Ti_3 cluster on β-Si3N4(10-10) with 4.5 NH2 and 4.5 NH groups per nm² (unreacted with the surface) was studied in r²SCAN+rVV10 (remark: this method missed its lab check; may include a change of the surface itself; rests on an intact structure that is metastable against reacting with the surface; the flat form isn't level), where its heaped or upright minus flat-lying energy difference equals 0.61 eV. Zn_4 on bare β-Mo2N-type tetragonal W2N(001) (unreacted with the surface) was studied in r²SCAN+rVV10 (remark: this method missed its lab check; the program warned about an electronic state; the slab's magnetism may be an artefact; the surface is metastable, as it has a lower form), where its heaped or upright minus flat-lying energy difference equals 1.77 eV. Within r²SCAN+rVV10, Nb_4 cluster on the clean NiAl(110) surface (unreacted with the surface) (remark: this method missed its lab check) is found to have a heaped or upright minus flat-lying energy difference of 1.54 eV. Within r²SCAN+rVV10, a cluster of 6 Co atoms on the bare (010) surface of α-MoO3 (unreacted with the surface) (remark: this method missed its lab check; an atom lies within the surface; may include a change of the surface itself; the flat form isn't level) is found to have a heaped or upright minus flat-lying energy difference of 0.22 eV. Nb_3 on TiN(111):NH, with NH in all sites of the next N layer (unreacted with the surface) was studied in PBEsol (remark: the same calculation in r2SCAN+rVV10 missed its lab check; rests on an intact structure that is metastable against reacting with the surface; an idealized termination), where its heaped or upright minus flat-lying energy difference equals 1.88 eV. Within rev-vdW-DF2, a 2-atom Mg cluster on CH3-terminated Si(111), with one CH3 per top-layer Si atom (unreacted with the surface) (remark: the same calculation in r2SCAN+rVV10 missed its lab check) is found to have a heaped or upright minus flat-lying energy difference of 0.12 eV. In6/Ag(111) (unreacted with the surface) was studied in PBEsol (remark: the same calculation in r2SCAN+rVV10 missed its lab check; a larger cell may hold a lower, longer shape), where its heaped or upright minus flat-lying energy difference equals 0.70 eV. a 4-atom In cluster on bare GaAs(110) (unreacted with the surface) was studied in r²SCAN+rVV10 (remark: this method missed its lab check; the flat form isn't level), where its heaped or upright minus flat-lying energy difference equals 0.98 eV.